Simulation summary

SrLi2Se2 (C2/c); GGA-PBEsol; mean distance between the lithium site and the 9 closest atoms: 3.025 Å